Within r2SCAN+rVV10//rev-vdW-DF2, the reaction Ru(cymene)(tmm)* + O* → Ru(tmm)* + cyclo[C(CH(CH3)2)CH(O)CHC(CH3)CHCH]* on Ru(0001) precovered with 7.5 O per nm² (1.59 nm² cell, cymene: p-cymene, tmm: trimethylenemethane) (remark: the same calculation in rev-vdW-DF2 missed its lab check on clean surfaces' barriers; the clean surface's value is doubtful; only an estimate, as no saddle converged; the clean surface's cell may differ in width; it binds differently on the clean surface) is found to have an energy of the transition state less that on the clean surface, both relative to the gas of 1.15 eV.
the reaction Rh(EtCp)(chd)* → Rh(cyclo[CH2CHCHCHCHCH])(EtCp)* + H* on Rh(211) precovered with 1.1 (EtCp) per nm² (1.78 nm² cell, chd: 1,3-cyclohexadiene) was studied in harmonic transition-state theory on rev-vdW-DF2 (remark: this method missed its lab check on clean surfaces' barriers; an adsorbate's ring lies on the surface, and has nearly left its metal; may be too fast, as any rise to the separated fragments isn't counted), where its log10 of the forward rate constant in s⁻¹ (200 °C) equals 8.8, its log10 of the forward rate constant in s⁻¹ (300 °C) equals 9.6 and its log10 of the forward rate constant in s⁻¹ (400 °C) equals 10.2.
the gas-phase protolysis Ta(OH)3Br2 + H2O → Ta(OH)4Br + HBr was studied in ωB97M-V//ωB97X-D3(BJ) (remark: this method missed its lab check on activation energies), where its transition-state enthalpy at 298 K (relative to the separated reactants, singlet path, step 1 of 2) equals -15.4 kJ/mol.
A free-standing 1.1 nm thick (100) film of CuAl2 (I4/mcm) (11 atomic layers, both faces Al-terminated and cut 1.09 Å above the next Al layer, with 3.5 N atoms/nm² adsorbed in an ordered layer on the top face) was studied in DFT-r2SCAN (remark: this method missed its lab check on elements' work functions; partly reconstructed from the ideal cut), where its work function (mean of the top and bottom faces) equals 4.15 eV.
An O atom (bonded to 1 Ga and 2 Zn at 1.84 to 1.96 Å) in a-GaZnO (Ga:Zn = 2:1) (defect-free quenched configuration #5) was studied in LAK on r2SCAN geometries (remark: such values missed their lab check; a learned potential made the glass), where its quadrupole coupling C_Q of ¹⁷O equals 3.51 MHz.
Within RPBE//rev-vdW-DF2, the elementary step NH<sub>3</sub>(ad) → NH<sub>2</sub>(ad) + H(ad) on acac-modified Mo(110) (ligand density 2.3 nm⁻²) (1.75 nm² cell, acac: acetylacetonate) (remark: the layer has a lower arrangement that the search missed; any barrier to entering the layer is left out) is found to have an energy of the transition state relative to the gas-phase reactant of 0.54 eV.
Within r2SCAN+rVV10, the short-circuited TiN(111)/Pca2_1-Hf<sub>0.5</sub>Zr<sub>0.5</sub>O<sub>2</sub>(001)/TiN(111) heterostructure with each electrode terminated by its Ti plane (t = 8 cation layers, ordered alloy, B1 TiN strain-matched to the film, abrupt monodomain model, P = 0 for cubic fluorite, 1/2 excess H per outermost cation at the top interface, P pointing from bottom to top) (remark: not checked against measurements) is found to have an out-of-plane electric field in the film (negative if it opposes the polarization) of 2.6 MV/cm.
A pair made of lanthanum-site germanium and lanthanum-site germanium in A-La<sub>2</sub>O<sub>3</sub> (energetically preferred configuration in each charge state) was studied in DFT-HSE06 (remark: its two charges lie on unlike sites or axes; it may have changed its form; not checked against measurements), where its transition level above the valence band top at -2% biaxial strain in the (001) plane (0/-2) equals 3.823 eV.
Within r2SCAN on HSE06 geometries, a pair made of silicon-site boron and silicon-site boron in zircon-type HfSiO<sub>4</sub> (charge -1, spin 1/2, about C1 symmetry, nucleus: O with 1 B at 1.44 Å and 2 Hf at 2.13 to 2.21 Å, 2.48 Å from the atom with the most spin) (remark: this charge is never the stable one; in a test radical the isotropic part was over 25% off the all-electron value) is found to have an isotropic ¹⁷O hyperfine coupling a of -8.57 MHz and an axial ¹⁷O hyperfine coupling b (A∥ = a + 2b) of -13.2 MHz.
the reaction CH3O* → CH3* + O* on Al-terminated D023-ZrAl3(110) was studied in rev-vdW-DF2 (remark: this method missed its lab check), where its activation barrier from the adsorbed reactant equals 1.37 eV.
Within transition-state theory on r2SCAN+rVV10, the etch step (*O)3Si(OH) + HCl(g) → (*O)3SiCl + H2O(g) (HCl replacing OH) on a-SiO<sub>2</sub> with 2.1 OSiMe3/nm² and 2.1 OH/nm² (Si site with initial Si-O bond lengths of 1.60, 1.61, 1.62 and 1.65 Å, cleavage of the 1.62 Å bond, 1.45 nm² surface cell) (remark: this method missed its lab check on barriers; one patch of a glass that a learned potential made; one site of one small amorphous model) is found to have a log10 of the rate of crossing the barrier in s⁻¹ (from the gas at 1 Torr, per free site, 25 °C) of -16.4, a log10 of the rate of crossing the barrier in s⁻¹ (from the gas at 1 Torr, per free site, 250 °C) of -8.4, a log10 of the rate of crossing the barrier in s⁻¹ (from the gas at 1 Torr, per free site, 600 °C) of -4.1, a log10 of the rate constant of crossing the barrier in s⁻¹ (from the adsorbed state, 25 °C) of -11.5, a log10 of the rate constant of crossing the barrier in s⁻¹ (from the adsorbed state, 250 °C) of -1.4 and a log10 of the rate constant of crossing the barrier in s⁻¹ (from the adsorbed state, 600 °C) of 4.0.
diffusion of the pair of substitutional Al and a vacancy on Si sites in bulk C11b MoSi2 was studied in RPBE (remark: not checked against measurements), where its migration barrier equals 0.56 eV.